Q: What does DFT (LDA) give for a substitutional niobium impurity at the aluminum site in B2 PdAl (1 in 16)?
A: The D(E) averaged from about 0.4 eV below to about 0.4 eV above E_F is 0.445 states/eV per atom.

Task: estimate the DFT-r2SCAN result for a neutral oxygen interstitial in Sr2Pd4SnSb3 (space group P-4m2) (30-atom cell).
Answer: D(E) averaged from about 0.4 eV below to about 0.4 eV above E_F 0.435 states/eV per atom

Q: What does optB86b-vdW give for a substitutional zinc impurity at the copper site (next to 2 Cu and 10 Pt) in Pt2Cu (space group C2/m) (25% Zn)?
A: The D(E) averaged from about 0.4 eV below to about 0.4 eV above E_F is 0.793 states/eV per atom.

Q: What does DFT-HSE06 give for W substituting for Al in A15 Nb3Al (space group Pm-3n) (1 in 8)?
A: The D(E) averaged from about 0.4 eV below to about 0.4 eV above E_F is 0.891 states/eV per atom.

Q: What does AM05 give for a neutral nickel vacancy in ZrNi4Ga (space group F-43m) (24-atom cell)?
A: The D(E) averaged from about 0.4 eV below to about 0.4 eV above E_F is 0.832 states/eV per atom.

Q: What does HISS+SOC give for a neutral iridium vacancy in Y2VIr3 (space group R-3m) (24-atom cell)?
A: The D(E) averaged from about 0.4 eV below to about 0.4 eV above E_F is 0.412 states/eV per atom.

Task: estimate the DFT-PBEsol result for a substitutional phosphorus impurity at the sulfur site in Sc4NS (space group C2/m) (1 in 6).
Answer: D(E) averaged from about 0.4 eV below to about 0.4 eV above E_F 0.659 states/eV per atom

Q: What does DFT-r2SCAN give for Nb substituting for Ti in NiAs-type TiSe (space group P63/mmc) (1 in 18)?
A: The D(E) averaged from about 0.4 eV below to about 0.4 eV above E_F is 0.670 states/eV per atom.

Task: estimate the DFT-PBEsol result for Hf2CuSi4 (space group Cmcm).
Answer: D(E) averaged from about 0.4 eV below to about 0.4 eV above E_F 0.258 states/eV per atom

Q: What does DFT-PBEsol give for Sn substituting for As (next to 1 As and 5 In) in InGaAs2 (space group Amm2) (1 in 24)?
A: The D(E) averaged from about 0.4 eV below to about 0.4 eV above E_F is 0.338 states/eV per atom.

Q: What does DFT-HSE06 give for WMo (space group Amm2)?
A: The D(E) averaged from about 0.4 eV below to about 0.4 eV above E_F is 0.423 states/eV per atom.

Q: What does DFT (LDA) give for a neutral boron interstitial in AlB7P6As2 (space group P3m1) (48-atom cell)?
A: The D(E) averaged from about 0.4 eV below to about 0.4 eV above E_F is 0.111 states/eV per atom.